| Crystal | Space group | Functional | Remark | Electron effective mass [m_0] |
|---|---|---|---|---|
| KNaPb$_{2}$Br$_{6}$ | No. 146 | BEEF-vdW | doubtful | 0.74 |